First-principles data

a-SiO2 slab with 4.1 surface OH per nm², reaction O-H* + MoCp2H2 → O-MoH(C5H5)2* + H2 (MoCp2H2 = bis(cyclopentadienyl)dihydridomolybdenum), A = 1.45 nm² per cell / optB88-vdW//r2SCAN+rVV10 (remark: r2SCAN+rVV10 missed its lab check on barriers; a higher saddle may lie on the way; one patch of a glass that a learned potential made; the reference surface relaxed to a lower form; the slab has a lower form; the surface rearranged as it relaxed) / apparent activation energy relative to the separated reactants: -0.17 eV